{"formula": "V3Nb", "sg": "P4/mmm", "xc": "HSE06", "volume per atom [Å³/atom]": 14.3}